Simulation summary

| Formula | Case | Theory | Remark | Result |
|---|---|---|---|---|
| the gas-phase reaction cyclo[C(CO)CHCHCHCH] → cyclo[CCHCHCHCH] + CO | - | rev-vdW-DF2//PBE0-D3(BJ) | not checked against measurements | reaction enthalpy at 298 K 360.8 kJ mol⁻¹ |
| amorphous InGaZnO4 of low density (5.24 g/cm³) | O atom (of a hydroxyl; neighbours Ga at 1.88 Å (which has 4 O), Zn at 2.17 Å (4 O); H at 0.972 Å; 0.97 Å from the defect) at interstitial H (charge +1; as a hydroxyl; nearest metals Ga at 2.4 Å, Zn at 2.7 Å, Zn at 2.9 Å, Zn at 2.9 Å and Ga at 3.1 Å) | HSE06 on r²SCAN geometries | such values missed their lab check; a learned potential made the glass; the sign means little, as η is near 1 | ¹⁷O quadrupole coupling C_Q (eQV_zz/h) -6.51 MHz; EFG tensor asymmetry 0.95 |
| hydroxylated m-HfO₂(1̄11) with terminal and bridging OH coverages of 2.3 and 2.3 nm⁻² | N atom (bonded to 2 C and Si, and to Hf of the surface) of intact adsorbed SiMe3(NMe2), coverage 0.76 per nm² | HSE06 ΔSCF on r²SCAN+rVV10 geometries | not checked against measurements | N 1s BE shift referenced to N attached to 2 C and one Si in TMSDMA vapor 0.44 eV |
| isolated neutral Na–Sb atom pair | lowest electronic state found, relative to the separate atoms | scalar-relativistic Hartree-Fock | not checked against measurements | interaction potential at an internuclear distance of 0.5 Å 1087.4 eV; interaction potential at an internuclear distance of 0.6 Å 626.7 eV; interaction potential at an internuclear distance of 0.7 Å 389.3 eV; interaction potential at an internuclear distance of 0.8 Å 252.5 eV; interaction potential at an internuclear distance of 0.9 Å 159.8 eV; interaction potential at an internuclear distance of 1 Å 101.0 eV |
| initial complex of AlH(CH₃)₂ with AlI₃ on the gas-phase ligand-exchange pathway to Al(CH₃)₂I + AlHI₂ | singlet | ωB97X-D3(BJ) | - | entropy change from the isolated reactants at 298 K and 1 bar -183.7 J/(mol K); Al-Al bond length for the extra bond linking the two reactants 2.82 angstrom; additional inter-reactant Al–Al bond order (Mayer) 0.16; C···Al separation in the additional bonding contact between the reactants 2.06 angstrom; Mayer bond order (MBO) of the additional C–Al bond linking the reactants 0.76; Hirshfeld partial charge summed over the first reactant's atoms 0.04 e |
| amorphous Ga₂O₃ | O atom (neighbours Ga at 1.84 Å (which has 4 O), Ga at 1.87 Å (4 O), Ga at 2.22 Å (5 O); 2.76 Å from the defect) at an O vacancy holding one H (charge 0; as H on metal; the missing O was bonded to 3 Ga; nearest metals Ga at 1.8 Å, Ga at 2.0 Å, Ga at 2.1 Å, Ga at 3.2 Å and Ga at 3.4 Å) | LAK on r²SCAN geometries | not checked against measurements; a learned potential made the glass; this form is never the stable one in HSE06 | ¹⁷O Fermi contact term -33.4 MHz; principal ¹⁷O hyperfine coupling constant of smallest magnitude -27.5 MHz; oxygen-17 principal hyperfine parameter A of intermediate magnitude -27.7 MHz; principal value of A(¹⁷O) with the largest magnitude -44.9 MHz |
| adsorbate-free In₂O₃(111) in the bixbyite structure | O atom (in ClMoO2; bonded to Mo, and to In of the surface; one of 2 alike) of reacted MoO2Cl2 (split into ClMoO2 (on In and O) and Cl (on In)), coverage 0.56 per nm² | PBEsol ΔSCF on r²SCAN+rVV10 geometries | its lab check passed, but had no case like this; other products may be lower | O 1s XPS peak position on a binding-energy scale zeroed at the adsorbate-free surface's vacuum level and calibrated with one measured line 536.51 eV; XPS chemical shift of O 1s from the substrate component 1.40 eV |
| single Co atom on suspended graphene with a hexavacancy (one C6 ring missing) whose 6 rim atoms are each saturated with one F | - | rev-vdW-DF2 on r²SCAN+rVV10 geometries | the same calculation in r2SCAN+rVV10 missed its lab check; a lower state that displaces an atom of the sheet isn't counted | binding energy at the most stable site, relative to the free atom (positive = bound) 1.28 eV; energy at the most stable site relative to an adatom on the pristine sheet -0.50 eV |